When an ultrathin sheet of MnGeTe₃ in R3̄ (number of layers: 1) is calculated with DFT (LDA), the theoretical E_gap is 0.00 eV.

When the (010) surface of intermetallic TiTa₂Mo in Immm (4.6 Å thick) is calculated with DFT (r2SCAN), the theoretical E_gap is 0.00 eV.

We ran hybrid DFT (HSE06) on the (11-20) surface of YCuSi in P63/mmc (6.1 Å film) and found that its theoretical E_gap is 0.00 eV.

We ran DFT (r2SCAN) on a (111)-oriented slab of niobium metal (~11 Å thick, outermost Nb replaced by W) and found that its theoretical E_gap is 0.00 eV.

When the (110) surface of intermetallic ScZrAl in I4mm (11.1 Å thick) is calculated with MVS, the theoretical E_gap is 0.00 eV.

We ran DFT (r2SCAN) on AuAgS₄ (gold silver sulfide) in P2/c (remark: doubtful: two programs disagree under PBEsol) and found that its theoretical E_gap is 0.51 eV.

When the (010) surface of CsPbAs (cesium lead arsenide) in R3m (10.9 Å thick) is calculated with hybrid DFT (HSE06), the theoretical E_gap is 0.98 eV.

We ran hybrid DFT (HSE06) on intermetallic Hf₆ZnSn₂ in P6̄2m and found that its theoretical E_gap is 0.00 eV.